compound & space group & case & method & remark & result \\
\hline
WO$_{3}$ with an amorphous structure & - & one He atom & rev-vdW-DF2 on r²SCAN+rVV10 geometries & not checked against measurements; a learned potential made the glass; its cells are open ones, with large voids; in some cells counted from a lower form of the glass & ΔE$_{sol}$ (free gas → lowest-energy site, negative if exothermic, median over 3 cells) -0.03 eV \\
bare Pt(111) & - & ordered monolayer of the carboxylic acid C7H5F9O2 (R-COOH → RCOO* + ½ H2, R = 1H,1H,2H,2H-perfluorohexyl), 3.75 molecules per nm², 1 per cell & rev-vdW-DF2 & this kind of calculation missed its lab check; such changes were mostly too negative & change in work function after coating (Δφ) 0.02 eV \\
hydroxylated α-Al2O3(0001), with 15.3 bridging OH per nm² & - & Cl atom (bonded to W; accepting 2 H bonds from O; one of 3 alike) of intact adsorbed WOCl4, coverage 0.73 per nm² & HSE06 ΔSCF on r²SCAN+rVV10 geometries & its lab check passed, but had no case like this; a bond of the surface opens; less sure, as electrons probably drifted into a level that the hole pulls down & binding energy E$_{b}$ of the chlorine 2p3/2 level with respect to the vacuum level of the surface without adsorbates (calibrated to one measured line) 203.45 eV \\
4H-SiC & P6$_{3}$mc, No. 186 & C$_{\mathrm{Si}}$–O$_{\mathrm{C}}$ pair, polytype 4H, total charge Q = +1, local symmetry Cs & PBEsol at r²SCAN's lattice & - & mean C–C distance (defect C to 3 neighbours) 1.555 angstrom; average distance between the defect O atom and 3 neighboring Si atoms 1.840 angstrom \\
alpha-quartz SiO$_{2}$ & - & C$_{\mathrm{Si}}$–V$_{\mathrm{O}}$ pair, net spin moment: 0 μB for charge +2, 1 μB for charge +1, metastable defect configuration for charge +2 & HISS & one charge is never the lowest (negative U); the carrier changes its orbital on the way; one vibration describes it poorly; from an extrapolated curve; such barriers missed their lab check, and real ones can be far lower & classical electron capture barrier at charge +2 from the configuration coordinate diagram 0.34 eV \\
amorphous In-Ga-Zn oxide (In:Ga:Zn = 2:3:1) & - & In atom (with a share of the trapped electrons; neighbours O at 2.18, 2.19, 2.23 and 2.24 Å; nearest metal Ga at 2.69 Å; 3.87 Å from the defect) at an O vacancy holding one H (charge -1; as H on metal; the missing O was bonded to 1 In, 1 Ga and 2 Zn; nearest metals Zn at 1.8 Å, Zn at 1.9 Å, Ga at 2.1 Å, In at 2.4 Å and In at 3.4 Å) & r2SCAN & a learned potential made the glass; metals trap two of the electrons, and in HSE06 such forms are almost never as stable as charge +1 & change in atomic-sphere s occupancy Δn$_{s}$ (same atom, with the defect minus without) 0.08 \\
clean (110)-oriented tungsten surface & - & one impact of a neutral 50 eV Ar atom, target at 0 K, bombarded at 75° to the normal, line of incidence 1.79 and 1.24 Å from two W atoms in the top surface plane, depth zero at the highest host atom, negative on the vacuum side & r²SCAN molecular dynamics & one trajectory, not a mean & kinetic energy (KE) of the substrate atoms at a simulation time of 0.8 fs 0.00 eV; kinetic energy (KE) of the substrate atoms at a simulation time of 5 fs 0.00 eV; kinetic energy (KE) of the substrate atoms at a simulation time of 9.2 fs 0.00 eV; kinetic energy (KE) of the substrate atoms at a simulation time of 13.4 fs 0.00 eV; kinetic energy (KE) of the substrate atoms at a simulation time of 17.6 fs 0.00 eV; kinetic energy (KE) of the substrate atoms at a simulation time of 21.8 fs 0.00 eV \\
c-Si & - & Te$_{\mathrm{Si}}$–V$_{\mathrm{Si}}$ pair, net charge 0, S = 1 spin state, roughly trigonal (C_3v) & HSE06 & the ground state is unsure & total net spin on silicon atoms 1.97 electrons; total net spin on tellurium atoms 0.03 electrons \\
rutile TiO2 & P42/mnm & Mo on Ti's site, net spin 2 μB at charge 0 and 3 μB at charge -1, in a metastable form at charge 0 & r2SCAN & depends on the cell's size & configuration-coordinate difference ΔQ between the q = 0 and q = -1 equilibrium geometries 1.44 amu^½ Å; largest atomic displacement between the 0 and -1 charge states 0.06 angstrom \\
monoclinic ZrO$_{2}$ & - & Hg$_{\mathrm{Zr}}$ center, charge -1, spin 1/2, about C1 symmetry, nucleus: O with 3 Zr at 2.15 to 2.24 Å and 1 Hg at 2.32 Å, 2.66 Å from the atom with the most spin & HSE06 & this charge is never the stable one & ¹⁷O HFC principal value A$_{ii}$ (lowest in magnitude) -5.34 MHz; intermediate-magnitude principal value of the ¹⁷O hyperfine tensor -5.69 MHz; largest-magnitude principal value of the ¹⁷O hyperfine tensor -56.6 MHz; core contribution to the ¹⁷O Fermi contact term 14.5 MHz \\
reaction SiCl* → Cl* + Si* on Si-terminated TaSi2(10-12) precovered with 11.8 Si per nm² & - & A = 1.53 nm² & harmonic transition-state theory on optB88-vdW//rev-vdW-DF2 & the same calculation in rev-vdW-DF2 missed its lab check on clean surfaces' barriers; the surface itself rearranges; the layer rearranges into a higher form than its reference, and a lower one may exist & base-10 logarithm of the forward reaction rate constant in s⁻¹ at 200 °C 3.7; base-10 logarithm of the forward reaction rate constant in s⁻¹ at 300 °C 5.3; base-10 logarithm of the forward reaction rate constant in s⁻¹ at 400 °C 6.3; log10 of the reverse rate constant in s⁻¹ at 300 °C, per site at unit coverages 3.0 \\
amorphous InZnO_x (In/Zn = 2/1) & - & O atom (bonded to 2 In and 2 Zn; 3.62 Å from the defect) at interstitial H (charge +1; as a hydroxyl; nearest metals In at 2.6 Å, In at 2.6 Å, In at 2.7 Å, Zn at 2.8 Å and Zn at 2.9 Å) & HSE06 on r²SCAN geometries & such values missed their lab check; a learned potential made the glass & ¹⁷O QCC (C_Q) 2.34 MHz \\
diffusion of the pair of substitutional Co and a vacancy on Ni sites along the Σ5 (310)[001] symmetric tilt grain boundary in CsCl-type NiAl & - & - & PBEsol & not checked against measurements; a lower path may exist & migration barrier E$_{m}$, [001] direction 1.69 eV; migration barrier E$_{m}$, [1$\bar{3}$0] direction 3.05 eV; minimum migration barrier over directions, relative to the bulk value -1.43 eV; migration barrier in the easiest direction minus the bulk's, plus the segregation energy -1.40 eV \\
CH$_{2}$CCH(ads) → CH$_{2}$C(ads) + CH(ads) on Mo/Si-terminated t-MoSi$_{2}$(110) & - & - & rev-vdW-DF2 & not checked against measurements & energy of reaction with all species adsorbed separately -0.84 eV \\
SiFI$_{2}$* dissociation to SiFI* + I* on the Ti$_{5}$Si$_{3}$(0001) surface exposing both Si and Ti & - & - & harmonic transition-state theory on optB88-vdW//rev-vdW-DF2 & the same calculation in rev-vdW-DF2 missed its lab check on barriers; the program warned about an electronic state; the barrier may be far too high, as the path may not begin at the reactant's lowest pose & base-10 logarithm of the forward reaction rate constant in s⁻¹ at 200 °C 5.4; base-10 logarithm of the forward reaction rate constant in s⁻¹ at 300 °C 6.7; base-10 logarithm of the forward reaction rate constant in s⁻¹ at 400 °C 7.6; log10 of the reverse rate constant in s⁻¹ at 300 °C, per site at unit coverages -5.6 \\
abstraction reaction GeCl$_{4}$ + GeH$_{3}$ → GeCl$_{3}$ + GeH$_{3}$Cl in the gas phase & - & - & ωB97M-V//ωB97X-D3(BJ) & - & Eckart tunnelling factor κ at 100 °C for the highest TS 1.1; Eckart tunnelling factor κ at 200 °C for the highest TS 1.1; Eckart tunnelling factor κ at 300 °C for the highest TS 1; Eckart tunnelling factor κ at 400 °C for the highest TS 1 \\